r2SCAN meta-GGA run on MoO6TaV [P-421m], (101) face, 8.3 Å film finished: surface energy = 1.73 J/m²
DFT-LDA run on BaPdSi3 [I4mm], (100) surface, 8.7 Å film (remark: doubtful: it includes the strain energy of another functional's geometry) finished: surface energy = 1.01 J/m²